r2SCAN+rVV10 predicts that the band of the Hf-O stretch of O bonded to C and Hf (mixed with the rock of CH3 bonded to C; skeletal bend at CH bonded to two C and O; 2 modes per cell) at the reacting site after the step O-H* + Hf(OiPr)4 → O-Hf(OiPr)3* + iPrOH on low-cristobalite SiO2(101) (single-silanol coverage: 4.9 nm⁻²) (cell area 1.6 nm²) (remark: the product may have lower forms) has a mean length of the stretching bonds of 1.997 Å, a Cartesian force constant between the bond's two atoms (along the bond) of 14.9 eV/Å² and a share of the named motion in the band of 37 %.